Calculated properties

optB88-vdW//rev-vdW-DF2 predicts that the dissociation of adsorbed N2H4 into 2 adsorbed NH2 on Ir(111) with 3.9 preadsorbed NH per nm² (surface cell area 1.03 nm²) (remark: the same calculation in rev-vdW-DF2 missed its lab check on clean surfaces' barriers; the layer has a lower arrangement that the search missed; the search may have missed a lower arrangement of the layer; any barrier to entering the layer is left out) has an energy of the activated complex relative to the reactant in the gas phase of -0.83 eV.
DD-PBE0 on HSE06 geometries gives the point defect Mn_Ga in GaN (charge 0, spin 2, about C3v symmetry, nucleus: Mn with 4 N at 1.91 to 2.01 Å, part of the defect and with the most spin) (remark: not checked against measurements) a CQ(⁵⁵Mn) of 106 MHz.
HISS gives a Si dangling bond (backed by two N and one O) with P in place of the Si near the interface of SiO2 on Si3N4 (z = 0.7 Å into amorphous Si3N4, with z = 0 at interface 2) (remark: one site in one model; not checked against measurements) a passivation reaction energy (negative if exothermic) exchanging atoms with black P and Si (Fermi level at mid-gap of amorphous Si3N4) of 0.32 eV.
a mean-field microkinetic model on optB88-vdW//rev-vdW-DF2 (worse than guessing on published processes) predicts that a thermal ALD recipe for Al3Ta that doses Ta((CH3)3CN)(N(CH3)2)3 and then AlH(CH3)2 onto the Al-terminated Al3Ta(110) substrate (doses: 10 Pa for 2 s then 100 Pa for 10 s, with 5 s purges) (remark: this model missed its lab check; growth from the precursor alone may be false; the model has no sink for the precursor's carbon, so any that stays limits growth; some by-products' volatility is assumed; no growth of Al3Ta, with solid AlN favoured; that may be false, as this functional puts deposition too far uphill; the co-reactant alone keeps depositing its own metal; not yet steady) has a net GPC (Al, 200 °C) of 0.20 atoms/nm² and a net GPC (Ta, 200 °C) of 0.00 atoms/nm².
PBEsol on r2SCAN+rVV10 geometries gives an MFM capacitor at V = 0 (film: Pca21 Hf0.5Zr0.5O2 (111), both electrodes: Ru (0001)) (6 cation planes thick, ordered alloy, hcp Ru strained to fit the film, abrupt single-domain model, polarization counted from cubic fluorite, with 1/2 O added and 1/2 H added for each outermost cation at its top interface, polarized away from the top interface) (remark: not checked against measurements) an out-of-plane electric field E_film (negative if opposed to the polarization P) of -1.4 MV/cm.
ωB97M-V//ωB97X-D3(BJ) predicts that the gas-phase dissociation AlMe(OMe)2⁻ → AlMe(OMe)⁻ + OCH3 (remark: not checked against measurements; the ion is at best metastable) has a fragmentation energy at 0 K of 3.63 eV.
HSE06 hybrid DFT gives the point defect As_Si in β-Si3N4 (remark: this charge state isn't settled) a minimum As–N interatomic distance in charge state -5 of 1.99 Å and an As displacement from the ideal lattice site, charge state -5 of 2.39 Å.
B2GP-PLYP-D3(BJ)//ωB97X-D3(BJ) predicts that gaseous VI2 (name: vanadium diiodide) (remark: not checked against measurements) has a vertical ionization energy of 8.77 eV.
r2SCAN+rVV10//rev-vdW-DF2 predicts that H atom transfer from adsorbed CH3 to the Si-terminated Mo3Si(110) surface, leaving CH2* (remark: the same calculation in rev-vdW-DF2 missed its lab check) has a transition-state energy relative to the adsorbed reactant of 0.94 eV.
LAK on r2SCAN geometries predicts that an O atom (bonded to 3 In and 1 Ga; 3.02 Å from the defect) at interstitial H (charge +1; as a hydroxyl; nearest metals In at 2.6 Å, Ga at 2.6 Å, In at 2.7 Å, Ga at 2.7 Å and Ga at 3.0 Å) in In-Ga-Zn oxide (amorphous, 2:2:1 metal atomic ratio) (remark: such values missed their lab check; a learned potential made the glass) has a ¹⁷O quadrupole coupling constant (C_Q) of 2.39 MHz.
HSE06 hybrid DFT predicts that the point defect Al_Ga in β-Ga2O3 (No. 12) (at the 4i position with 4 O nearest neighbours at 1.85 Å on average) (remark: this charge state isn't settled) has a minimum Al–O interatomic distance in charge state 0 of 1.77 Å and an Al displacement from the ideal lattice site, charge state 0 of 0.01 Å.
optB88-vdW//r2SCAN+rVV10 gives HfCl4 adsorbed on a full inhibitor layer of acetic acid (bound by AcOH + OH* → C2H3O2* + H2O; 3.4 per nm²) on amorphous SiO2 with 4.1 OH per nm² (1.45 nm² cell) (remark: not checked against measurements; one patch of a glass that a learned potential made; the slab has a lower form) an adsorption energy for molecular (undissociated) adsorption, negative if favourable of -1.37 eV.